Crystal & Symmetry & Case & Method & Computed smallest valence-to-conduction band gap at the same k-point [eV] \\
\hline
orthorhombic MgTeMoO6 & P21212, No. 18 & biaxial ε∥ = +2%, (001) plane & rev-vdW-DF2 & 3.038 \\